HSE06 gives Li7Pt2 (P-31m) a density of states within about 0.2 eV of the Fermi level of 0.329 states/eV per atom, an elastic constant C11 of 50.09 GPa, an elastic constant C12 of 40.22 GPa, an elastic constant C13 of 16.34 GPa, an elastic constant C33 of 67.71 GPa and an elastic constant C44 of 4.77 GPa.
SOGGA gives Ta2ZnBr6 (C2/m) (on the lattice of Ta2CdBr6) a density of states within about 0.2 eV of the Fermi level of 0.299 states/eV per atom.
optPBE-vdW gives Mn2Al (I4/mmm) (-0.5% biaxial strain in the (110) plane) a density of states within about 0.2 eV of the Fermi level of 0.956 states/eV per atom, a mean Fermi velocity of 2.098 10⁵ m/s, an energy relative to the unstrained cell of 0.776 meV/atom and a mean in-plane stress, positive in tension of -2.074 GPa.
PBEsol gives Sn4HgSeTe4 (I4mm, tetragonal) (strained +3% in shear between [110] and [001]) a density of states within about 0.2 eV of the Fermi level of 0.292 states/eV per atom, an energy relative to the unstrained cell of -0.294 meV/atom and a shear stress of 0.128 GPa.
HSE06 predicts that PtNbMoS6 (P3m1, trigonal) has a density of states within about 0.2 eV of the Fermi level of 0.233 states/eV per atom.
HISS predicts that Ba3Au2P4 (C2/m) (remark: doubtful) has a density of states within about 0.2 eV of the Fermi level of 0.298 states/eV per atom.
r2SCAN gives IrRhZnGa (F-43m) a density of states within about 0.2 eV of the Fermi level of 0.240 states/eV per atom, a mean Fermi velocity of 9.385 10⁵ m/s, a shear modulus (Hill average) of 97.89 GPa, a Young's modulus (Hill average) of 256.3 GPa, an elastic constant C11 of 335.6 GPa and an elastic constant C12 of 168.2 GPa.
r2SCAN predicts that HgSnBi2 (Fm-3m, cubic) (under 1.5 GPa) (remark: doubtful) has a density of states within about 0.2 eV of the Fermi level of 0.628 states/eV per atom and a mean Fermi velocity of 8.740 10⁵ m/s.